Crystal  Symmetry  Theory  Remark  Highest phonon wavenumber at q = 0 (without LO–TO splitting) [1/cm]
Ba2SnPbO6  P4/mmm  MACE-MPA-0 (machine-learned potential)  without LO-TO splitting  608